DFT results

Crystal & Case & Method & Remark & Result \\
\hline
interstitial H near the interface of amorphous HfO2 on amorphous In3GaZn2O8 & 6.3 Å into the amorphous In3GaZn2O8 from interface 1, bonded to 1 O at charge +1, bonded to 2 In at charge -1 & HSE & one site in one model; one charge is only metastable; this method missed its lab check; includes rebonding & optical (vertical) transition level ε$_{opt}$(0→+1) with respect to the valence band maximum of amorphous In$_{3}$GaZn$_{2}$O$_{8}$ -0.06 eV; E$_{rel}$ (q: 0 → +1, after the vertical transition) 5.23 eV; ΔQ (+1/0) 10.3 amu^½ Å \\
H interstitial near the amorphous Al$_{2}$O$_{3}$/amorphous In$_{3}$GaZn$_{2}$O$_{8}$ interface & distance to interface 2 = 0.2 Å, in a-Al$_{2}$O$_{3}$, CN(O) = 1 at q = +1, CN(Ga) = 1 at q = -1 & HSE & one site in one model; a metastable level; the H stays a proton, with its electrons on the stack's own atoms; this method missed its lab check; includes rebonding & optical (vertical) transition level ε$_{opt}$(-1→0) with respect to the valence band maximum of amorphous In$_{3}$GaZn$_{2}$O$_{8}$ 0.04 eV; E$_{rel}$ (q: -1 → 0, after the vertical transition) 2.22 eV; ΔQ (0/-1) 4.2 amu^½ Å \\